Computed values

Q: What does HISS give for palladium on the zirconium site (PdZr) in m-ZrO₂ (net spin 0 μB at charge 0 and 1 μB at charge -1) (remark: the host also self-traps holes; such barriers missed their lab check, and real ones can be far lower)?
A: The classical barrier for hole capture at charge state -1 (configuration-coordinate diagram) is 0.36 eV and the ΔE_b for h⁺ capture (Marcus), initial charge state -1 is 0.28 eV.

Q: What does HSE06 give for N on O's site in cubic Sc2O3 [Ia-3] (net spin 1 μB at charge 0 and 0 μB at charge -1) (remark: such barriers missed their lab check, and real ones can be far lower)?
A: The classical activation energy for electron capture at charge 0, from the CC diagram is 1.16 eV, the ΔE_b for e⁻ capture (Marcus), initial charge state 0 is 1.19 eV and the ΔE_b for h⁺ capture (Marcus), initial charge state -1 is 0.23 eV.

Task: estimate the DD-r2SCAN result for aluminum on the zirconium site (AlZr) in ordered Hf₀.₅Zr₀.₅O₂ [Pc, #7] (net spin 1 μB at charge 0 and 0 μB at charge -1) (remark: the same atoms are lower as another defect; such barriers missed their lab check, and real ones can be far lower).
Answer: classical activation energy for electron capture at charge 0, from the CC diagram 2.09 eV and ΔE_b for e⁻ capture (Marcus), initial charge state 0 1.99 eV

Task: estimate the r2SCAN result for technetium on the silicon site (TcSi) in alpha-quartz SiO₂ (net spin 3 μB at charge 0 and 4 μB at charge -1) (remark: from an extrapolated curve; such barriers missed their lab check, and real ones can be far lower).
Answer: classical barrier for hole capture at charge state -1 (configuration-coordinate diagram) 1.52 eV

Task: estimate the HSE06 result for cadmium on the titanium site (CdTi) in tetragonal SrTiO₃ [I4/mcm, #140] (net spin 1 μB at charge -1 and 0 μB at charge -2) (remark: one charge is never the lowest (negative U); depends on the cell's size; may include a distortion of the host itself; such barriers missed their lab check, and real ones can be far lower).
Answer: classical activation energy for electron capture at charge -1, from the CC diagram 0.36 eV

Task: estimate the r2SCAN result for the nitrogen self-interstitial (Nᵢ) in w-AlN (net spin 1 μB at charge 0 and 0 μB at charge -1) (remark: such barriers missed their lab check, and real ones can be far lower).
Answer: classical barrier for hole capture at charge state -1 (configuration-coordinate diagram) 0.58 eV and ΔE_b for h⁺ capture (Marcus), initial charge state -1 0.18 eV

Task: estimate the HSE06 result for the phosphorus-vacancy pair (PSi–VN) in beta-Si₃N₄ (on the N site with 3 Si neighbours at a mean 1.74 Å, net spin 0 μB at charge 0 and 1 μB at charge -1) (remark: one charge is never the lowest (negative U); from an extrapolated curve; such barriers missed their lab check, and real ones can be far lower).
Answer: classical activation energy for electron capture at charge 0, from the CC diagram 0.07 eV and classical barrier for hole capture at charge state -1 (configuration-coordinate diagram) 2.15 eV

Q: What does HISS give for the boron-gallium pair (BSi–GaSi) in c-Si (net spin 1 μB at charge -1 and 0 μB at charge -2) (remark: the pair isn't bound at some charges; such barriers missed their lab check, and real ones can be far lower)?
A: The classical activation energy for electron capture at charge -1, from the CC diagram is 0.12 eV, the ΔE_b for e⁻ capture (Marcus), initial charge state -1 is 0.24 eV and the ΔE_b for h⁺ capture (Marcus), initial charge state -2 is 0.10 eV.